DFT results

K2CrO4 [Pnma], (010) surface, ending in O over K2CrO2 by DFT-r2SCAN -> displacement of surface oxygen atoms away from the middle of the slab -0.12 Å
PrRe4Si2 [Cmmm], (110) surface, ending in Si over Re by DFT-r2SCAN -> displacement of surface silicon atoms away from the middle of the slab 0.06 Å
(11-1)-oriented C4H6DyFO6 surface [#12], outermost layer half a layer of H4O2, subsurface H by r2SCAN+rVV10 -> displacement of surface oxygen atoms away from the middle of the slab -0.12 Å
(110)-oriented K3SbSe3 surface [#198], outermost layer Se, subsurface K by r2SCAN+rVV10 -> displacement of surface selenium atoms away from the middle of the slab -0.08 Å
KNaFeSi4O10 [P-1], (01-1) surface, ending in O over Fe by r2SCAN+U -> displacement of surface oxygen atoms away from the middle of the slab -0.03 Å
(101)-oriented Rb2C6O4Br2·2H2O surface [#14], outermost layer Br, subsurface half a layer of H and O by r2SCAN+rVV10 -> displacement of surface bromine atoms away from the middle of the slab 0.01 Å
(101)-oriented Ba2GdB2O6Cl surface [#11], outermost layer Cl, subsurface 2 O by DFT-r2SCAN -> displacement of surface chlorine atoms away from the middle of the slab 0.23 Å
YTiRuSi2 [I-4m2], (112) surface, ending in Si over YTiRu by DFT-r2SCAN -> displacement of surface silicon atoms away from the middle of the slab -0.04 Å
(001)-oriented γ-tellurium dioxide surface, outermost layer O, subsurface Te by DFT-r2SCAN -> displacement of surface oxygen atoms away from the middle of the slab 0.17 Å
(100)-oriented P2S7 surface [#14], outermost layer S, subsurface S by r2SCAN+rVV10 -> displacement of surface sulfur atoms away from the middle of the slab 0.09 Å
Eu3Cu2Zn2P4 [P-3m1], (10-10) surface, ending in half a plane of Eu over CuZnP2 by DFT-r2SCAN -> displacement of surface europium atoms away from the middle of the slab -0.12 Å
(010)-oriented Pd4Ge surface [#65], outermost layer 2 Pd, subsurface Ge by DFT-r2SCAN -> displacement of surface palladium atoms away from the middle of the slab -0.14 Å
(010)-oriented IrY3 surface [#62], outermost layer Y, subsurface YIr by DFT-r2SCAN -> displacement of surface yttrium atoms away from the middle of the slab -0.16 Å
(100)-oriented Cu3Ti-type SnCu3 surface, outermost layer SnCu3, subsurface SnCu3 by DFT-r2SCAN -> displacement of surface copper atoms away from the middle of the slab -0.07 Å, displacement of surface tin atoms away from the middle of the slab 0.24 Å
(110)-oriented Bi2Se3O10 surface [#15], outermost layer half a layer of O, subsurface O and Se by DFT-r2SCAN -> displacement of surface oxygen atoms away from the middle of the slab -0.66 Å
LaCoSeO6 [P312], (11-20) surface, ending in O over O and O by r2SCAN+U -> displacement of surface oxygen atoms away from the middle of the slab -0.31 Å
(001)-oriented Co2MgSi surface [#123], outermost layer half a layer of Mg, subsurface Co by DFT-r2SCAN -> displacement of surface magnesium atoms away from the middle of the slab -0.05 Å
(001)-oriented Nb5TiC5 surface [#12], outermost layer half a layer of Nb, subsurface NbC by DFT-r2SCAN -> displacement of surface niobium atoms away from the middle of the slab -0.22 Å
(010)-oriented Al12Co7 surface [#2], outermost layer half a layer of CoAl2, subsurface CoAl by DFT-r2SCAN -> displacement of surface cobalt atoms away from the middle of the slab -0.03 Å
Ti4NbBi4 [I4/m], (100) surface, ending in Bi over Ti by DFT-r2SCAN -> displacement of surface bismuth atoms away from the middle of the slab -0.01 Å
(131)-oriented Pt3FeV2 surface [#65], outermost layer Pt3FeV2, subsurface Pt3FeV2 by DFT-r2SCAN -> displacement of surface vanadium atoms away from the middle of the slab -0.01 Å, displacement of surface platinum atoms away from the middle of the slab -0.04 Å, displacement of surface iron atoms away from the middle of the slab -0.10 Å
(010)-oriented tungsten trioxide surface [#57], outermost layer half a layer of O, subsurface half a layer of O and W by DFT-r2SCAN -> displacement of surface oxygen atoms away from the middle of the slab 0.14 Å
(112)-oriented barium ditelluride surface [#140], outermost layer half a layer of Ba2Te2, subsurface Te by r2SCAN+rVV10 -> displacement of surface tellurium atoms away from the middle of the slab 0.02 Å, displacement of surface barium atoms away from the middle of the slab -0.33 Å
(010)-oriented Sn2SrO3 surface [#54], outermost layer 2 Sn, subsurface 3 O by r2SCAN+rVV10 -> displacement of surface tin atoms away from the middle of the slab 0.01 Å